Simulation summary

With rev-vdW-DF2, we obtain for interstitial N in the subsurface of Sc-terminated ScSi(010) (axes c < a < b, the most weakly bound atom of an adsorbed layer of 10.3 N atoms/nm² (6 per cell), with the others left on the surface, most stable site up to 2.15 Å deep) a vibrational frequency of N in the fixed host (lowest of three modes) of 335 cm⁻¹, a vibrational frequency of N in the fixed host (middle of three modes) of 465 cm⁻¹ and a vibrational frequency of N in the fixed host (highest of three modes) of 723 cm⁻¹.
With rev-vdW-DF2, we obtain for the transition state for diffusion of N into the Mo/Si-terminated tetragonal MoSi2(110) surface (most weakly bound N adatom at a coverage of 9.3 atoms/nm² (5 per cell), the rest remaining adsorbed, between its most stable surface site and its most stable subsurface site within 2.15 Å of the surface) (remark: the layer reconstructs the surface, and other reconstructions may be lower; a whole plane shifted sideways, so it may depend on the slab's size) a vibrational frequency of N in the fixed host (lower of two modes across the path) of 428 cm⁻¹ and a vibrational frequency of N in the fixed host (higher of two modes across the path) of 740 cm⁻¹.